Calculated properties

RS-DDH gives a neutral S vacancy (V_S) (next to 1 Cd and 3 Zn) in CdZn₃S₃Se [No. 38] (32-atom cell) a theoretical widest gap near the Fermi level of 2.662 eV and a theoretical gap between filled and empty levels of 2.662 eV.
PBE0-1/3+SOC predicts that an Au-on-Cu substitution (Au_Cu) in stannite Cu₂HgSiTe₄ (1 in 8) has a theoretical widest gap near the Fermi level of 1.698 eV and a theoretical gap between filled and empty levels of 1.698 eV.
DFT-HSE06 predicts that a neutral Cd self-interstitial (Cdᵢ) in K₂CdN₁₂ [No. 12] (45-atom cell) has a theoretical widest gap near the Fermi level of 3.516 eV and a theoretical gap between filled and empty levels of 3.516 eV.
DD-RSH-CAM predicts that a neutral Cu interstitial defect (Cuᵢ) in NbCl₃Br [No. 12] (30-atom cell) has a theoretical widest gap near the Fermi level of 2.061 eV, a theoretical gap between filled and empty levels of 2.061 eV, a net spin moment of the cell of 1 μB and a largest spin moment on one atom of 0.368 μB.